Calculated properties

When a surface Mo atom (bonded to 10 Mo, and to 2 O and Ru of the adsorbate; level with the adsorbate-free surface's top heavy atom) beside intact adsorbed Ru(acac)3 on pristine molybdenum (110) substrate (areal coverage of 0.65 per square nanometer) is calculated with RPBE ΔSCF on r²SCAN+rVV10 geometries (remark: its lab check passed, but had no case like this; partly dissociated, with a bond stretched by over 18%; at best metastable, as a reacted form is lower), the core-level Mo 3d5/2 binding energy (from the Fermi level, calibrated to one measured line) is 228.09 eV and the core-level Mo 3d5/2 binding-energy shift (relative to the substrate's own line) is 0.20 eV.